[r2SCAN+rVV10] triclinic In15TcSe16S8 (space group P1, No. 1) (remark: the magnetic order is undecided): largest atomic moment = 2.36 μB, magnetisation = 0.04 T, lead of parallel spins over the best other order = -1 meV per magnetic atom